compound & symmetry & functional & V/N [A^3/atom] \\
\hline
MnCoNi2 & Pmmm, no. 47 & PBEsol & 10.7 \\